With HSE06 on r²SCAN geometries, we obtain for an In atom (bonded to 5 O; 3.50 Å from the defect) at interstitial H (charge +1; as a hydroxyl; nearest metals Zn at 2.5 Å, Zn at 2.5 Å, In at 2.8 Å, Zn at 3.4 Å and In at 3.5 Å) in reduced-density amorphous InGaZnO$_{4}$ (ρ = 5.53 g cm⁻³) (remark: such values missed their lab check, which had only other elements; a learned potential made the glass; the sign means little, as η is near 1) a quadrupole coupling C_Q of ¹¹⁵In of -242 MHz.
With transition-state theory on ωB97M-V//r²SCAN+rVV10, we obtain for the reaction O-H* + Si2H6 → O-SiH2(SiH3)* + H2 on methylated a-SiO$_{2}$ representing SiOCH, with surface densities of 2.8 nm⁻² for Si-CH$_{3}$ and 1.4 nm⁻² for OH (1.45 nm² cell, gas at 10 Pa) (remark: r2SCAN+rVV10 missed its lab check on sticking probabilities; one patch of a glass that a learned potential made; the slab may have a lower form) a log10 of the net rate per site in s⁻¹, ignoring competing reactions (150 °C) of -14.4, a log10 of the net rate per site in s⁻¹, ignoring competing reactions (250 °C) of -11.6, a log10 of the net rate per site in s⁻¹, ignoring competing reactions (350 °C) of -9.7 and a log10 of the net rate per site in s⁻¹, ignoring competing reactions (450 °C) of -8.2.